Simulation summary

Q: What does harmonic transition-state theory on RPBE//rev-vdW-DF2 give for the surface reaction cyclo[CH2CH2CH2CH2CH2CH2CH2CH2](ads) → cyclo[CH2CH2CH2CH2CH2CH2CH2CH](ads) + H(ads) on Ir(100) (remark: the reactant is unbound in this method, so this means little)?
A: The log₁₀ of the forward rate constant kf (s⁻¹) at 200 °C is 9.0, the log₁₀ of the forward rate constant kf (s⁻¹) at 300 °C is 9.6 and the log₁₀ of the forward rate constant kf (s⁻¹) at 400 °C is 10.1.

Task: estimate the harmonic transition-state theory on r2SCAN+rVV10//rev-vdW-DF2 result for HCOOH* dissociation to HCOO* + H* on (CH3)3CN/Mo(321) with 3.0 (CH3)3CN species/nm² (1.67 nm² cell) (remark: the same calculation in rev-vdW-DF2 missed its lab check on clean surfaces' barriers; the layer rearranges into a lower form than its reference; the layer has a lower arrangement that the search missed; counts from the reactant's rearranged layer; the search may have missed a lower arrangement of the layer).
Answer: log₁₀ of the forward rate constant kf (s⁻¹) at 200 °C 10.3, log₁₀ of the forward rate constant kf (s⁻¹) at 300 °C 10.8 and log₁₀ of the forward rate constant kf (s⁻¹) at 400 °C 11.2